Simulation summary

crystal; case; functional; remark; log10 of the net rate per site in s⁻¹, ignoring competing reactions (150 °C); log10 of the net rate per site in s⁻¹, ignoring competing reactions (250 °C); log10 of the net rate per site in s⁻¹, ignoring competing reactions (350 °C); log10 of the net rate per site in s⁻¹, ignoring competing reactions (450 °C)
methylated amorphous SiO2 with 2.8 Si-CH3/nm² and 1.4 OH/nm² (model of SiOCH); reaction OH* + OctSH → C8H17S* + H2O (OctSH = 1-octanethiol), 2.90 nm² supercell, gas pressure 10 Pa; transition-state theory on optB88-vdW//r²SCAN+rVV10; "r2SCAN+rVV10 missed its lab check on sticking probabilities; one patch of a glass that a learned potential made; the slab may have a lower form"; -8.7; -7.7; -7.0; -6.5